Computed values

LAK on r2SCAN geometries run on InGaZnO4 with an amorphous structure, Ga atom (bonded to 4 O at 1.81 to 1.92 Å), quenched, defect-free, sample ID 5 (remark: such values missed their lab check; a learned potential made the glass) finished: quadrupole coupling C_Q of ⁷¹Ga = 20.8 MHz